[HSE06+SOC] Ba2Zn2Sb2O (space group P63/mmc), p-type transport: highest power factor over relaxation time (with a coefficient of at least 100 microvolt per K, 300 K) = 1.9 ×10¹⁰ W/(m K² s), highest power factor over relaxation time (with a coefficient of at least 100 microvolt per K, 600 K) = 8.5 ×10¹⁰ W/(m K² s)